First-principles data

Compound	Symmetry	Method	Reflectivity at 450 nm [%]	Reflectivity at 550 nm [%]	Reflectivity at 633 nm [%]	Reflectivity at 650 nm [%]
cubic NiPtCuZn	#216	r2SCAN	56	61	60	60
rhombohedral Pt$_{7}$Ag$_{6}$	#166	r2SCAN	55	63	65	65
tetragonal Ir$_{2}$FeSi	#123	r2SCAN	50	51	51	51
TiCo2Zn	Fm-3m	r2SCAN	54	50	51	51
tetragonal Ca$_{2}$Pt$_{3}$InGe$_{4}$	#115	r2SCAN	42	46	50	52
tetragonal La$_{2}$Ni$_{4}$CuSb$_{3}$	#115	r2SCAN	40	44	46	47
monoclinic MgSi	#11	r2SCAN	59	49	49	50
monoclinic PdPtBi$_{4}$	#14	r2SCAN+rVV10	67	66	66	66
trigonal Nb$_{10}$Ge$_{6}$B	#162	r2SCAN	48	50	57	58
monoclinic La$_{6}$AuS$_{5}$	#12	r2SCAN+rVV10	15	35	57	60
Zr6Rh5Ir	Immm	r2SCAN	37	41	51	53
MgCu4Sn-type YMgNi$_{4}$	-	r2SCAN	48	59	67	68